According to r2SCAN with semicore states, an O atom (bonded to 3 Zn at 1.89 to 1.91 Å) in Ga-Zn-O in the amorphous phase (Ga:Zn at. ratio 1:5) (defect-free, melt-quenched sample 3) (remark: such values missed their lab check; a learned potential made the glass) has a quadrupole coupling C_Q of ¹⁷O of 4.73 MHz.